According to OFR2, Na2CaMgBr6 [R3, #146] has an effective mass of electrons of 0.34 m₀.
According to r²SCAN, In4GaP4As [I-4m2] has an effective mass of electrons of 0.08 m₀.
At the optB86b-vdW level, a nanosheet of GeBi2S4 [R-3m, #166] (2-layer) shows an effective mass of electrons of 0.16 m₀.
At the LDA level, Sr5SSe4 [I4/mmm] (remark: doubtful) shows an effective mass of electrons of 0.38 m₀.
According to MS0, CdBe2Se2S [Cc, #9] has an effective mass of electrons of 0.29 m₀.
According to PBEsol, YLuH2O2S2 [Pm, #6] has an effective mass of electrons of 1.47 m₀.
According to LAK, Y3SbO6 [R-3] has an effective mass of electrons of 2.70 m₀.
At the r²SCAN+D3(BJ) level, a sheet of RhTeCl [C2/m] (3 layers) (remark: doubtful) shows an effective mass of electrons of 0.64 m₀.
According to r²SCAN+rVV10, TlAu3O6 [C2/m] has an effective mass of electrons of 1.54 m₀.
According to LDA, ZrAuAl [F-43m, #216] has an effective mass of electrons of 0.31 m₀.
According to WC, CsK3V4N8 [P-4m2, #115] has an effective mass of electrons of 0.20 m₀.
According to HISS, a nanosheet of Ga6Se5S [Cm, #8] (2-layer) (remark: doubtful) has an effective mass of electrons of 0.41 m₀.
According to r²SCAN, SnPb2Mg2Se2Te3 [Imm2, #44] has an effective mass of electrons of 0.28 m₀.
According to r²SCAN, CsAsH [C2/m] has an effective mass of electrons of 0.47 m₀.
At the r²SCAN level, Tl2PtCl4Br2 [I4/mmm, #139] shows an effective mass of electrons of 0.57 m₀.
At the r²SCAN level, RbNaCdO2 [C2/c, #15] shows an effective mass of electrons of 0.34 m₀.
At the r²SCAN level, CsK2OCl [P4/mbm] shows an effective mass of electrons of 0.42 m₀.
According to r²SCAN, Zn2BiSbN4 [Pmn21, #31] has an effective mass of electrons of 0.72 m₀.
At the HSE06 level, HHgOF [Pmn21, #31] shows an effective mass of electrons of 0.33 m₀.
At the WC level, K3NbSe2Te2 [Fmm2] shows an effective mass of electrons of 0.95 m₀.
At the r²SCAN+D3(BJ) level, HfZr3S8 [R-3m, #166] shows an effective mass of electrons of 0.48 m₀.
According to r²SCAN, ZrPbO4 [I41/a, #88] has an effective mass of electrons of 0.41 m₀.
At the r²SCAN level, MgC2 [C2/m] shows an effective mass of electrons of 0.46 m₀.
At the HLE16 level, CdAt2 [P-3m1, #164] shows an effective mass of electrons of 0.27 m₀.